Compound & Space group & System & Theory & Remark & Result \\
\hline
tetragonal STO & - & Al_Ti-H_i pair, charge 0, atom: Al with 6 O at 1.86 to 1.95 Å, part of the defect & PBEsol ΔSCF on r²SCAN geometries & such values missed their lab check, which had only other elements & core-level Al 2p binding-energy shift (relative to Al on Ti's site at charge -1) 0.06 eV \\
monoclinic ZrO2 & P21/c & Al on Zr's site next to Ga on Zr's site, charge -2, atom: Al with 6 O at 1.87 to 2.24 Å, part of the defect & r²SCAN ΔSCF & such values missed their lab check, which had only other elements & core-level Al 2p binding-energy shift (relative to Al on Zr's site at charge -1) -0.39 eV; initial-state part of the Al 2p shift (relative to Al on Zr's site at charge -1) -0.42 eV; final-state (screening) part of the Al 2p shift (relative to Al on Zr's site at charge -1) 0.03 eV \\
baddeleyite-type hafnia & - & Al_Hf-In_Hf pair, charge -2, atom: Al with 6 O at 1.85 to 2.12 Å, part of the defect & r²SCAN ΔSCF & such values missed their lab check, which had only other elements & core-level Al 2p binding-energy shift (relative to Al on Hf's site at charge -1) -0.40 eV; initial-state part of the Al 2p shift (relative to Al on Hf's site at charge -1) -0.41 eV; final-state (screening) part of the Al 2p shift (relative to Al on Hf's site at charge -1) 0.01 eV \\
Al2O3/Si(001) interface & - & Al atom (bonded to 3 O at 1.79 to 1.81 Å and 1 Al at 2.46 Å; 1.6 Å from the defect's centre; 6.9 Å into the amorphous Al2O3 from the other interface) at an O vacancy (charge 0; 6.7 Å into the amorphous Al2O3 from the interface) in a stack & PBEsol ΔSCF on HSE06 geometries & atoms' shifts narrowly missed their lab check; one small model of the interface; includes a wider rearrangement of the stack; the frozen core made Al's shifts 12% off in test molecules & core-level Al 2p binding-energy shift (relative to the same atom without the defect) -0.81 eV; initial-state part of the Al 2p shift (relative to the same atom without the defect) -0.31 eV; final-state (screening) part of the Al 2p shift (relative to the same atom without the defect) -0.50 eV \\
amorphous HfO2/amorphous Al2O3 heterostructure & - & Al atom (bonded to 1 H at 1.64 Å and 3 O at 1.74 to 1.78 Å; bonded to the added H; 0.2 Å into the amorphous Al2O3 from the interface) at an O vacancy with added H (charge -1; 0.3 Å into the amorphous HfO2 from the interface) in a stack & HSE06 ΔSCF & atoms' shifts narrowly missed their lab check; one small model of the interface; includes a wider rearrangement of the stack; the frozen core made Al's shifts 12% off in test molecules & core-level Al 2p binding-energy shift (relative to the mean line inside the amorphous Al2O3 without the defect) -0.38 eV \\
amorphous Al2O3/amorphous InGaZnO4 heterostructure & - & Al atom (bonded to 3 O at 1.78 to 1.79 Å and 2 F at 1.88 to 1.92 Å; bonded to the added F; 3.6 Å into the amorphous Al2O3 from the interface) at an O vacancy with added 2 F (charge 0; 2.3 Å into the amorphous Al2O3 from the interface) in a stack & r²SCAN ΔSCF on HSE06 geometries & atoms' shifts narrowly missed their lab check; one small model of the interface; the frozen core made Al's shifts 12% off in test molecules & core-level Al 2p binding-energy shift (relative to the mean line inside the amorphous Al2O3 without the defect) 0.58 eV \\
C (carbon) & Fd-3m, No. 227 & Al_C-Sn_C pair, charge +1, atom: Al with 9 C at 1.80 to 2.11 Å and 1 Sn at 2.30 Å, part of the defect & HSE06 ΔSCF on r²SCAN geometries & such values missed their lab check, which had only other elements; one k-point can split like atoms by about 0.3 eV & core-level Al 2p binding-energy shift (relative to Al on C's site at charge -1) 5.52 eV \\
wurtzite aluminum nitride & - & Y_Al-Vac_N pair, charge +1, atom: Al with 3 N at 1.84 to 1.89 Å, 2.0 Å from the defect & PBEsol ΔSCF on r²SCAN geometries & such values missed their lab check, which had only other elements & core-level Al 2p binding-energy shift (relative to the perfect crystal) 0.56 eV \\